With r2SCAN+rVV10, we obtain for Zr(NEtMe)4 adsorbed on a free sheet of graphene (coverage 0.77 per nm², intact) a nearest nonbonded approach of adsorbate H to surface C of 2.68 angstrom and a maximum adsorption-induced Zr–N bond length change of 0.017 angstrom.

Calculations on H2O on CH3-terminated Si(111), all top-layer Si dangling bonds capped by CH3 (coverage 0.87 per nm², intact) with r2SCAN+rVV10 yield a nearest nonbonded approach of adsorbate H to surface C of 2.48 angstrom and a maximum adsorption-induced O–H bond length change of 0.002 angstrom.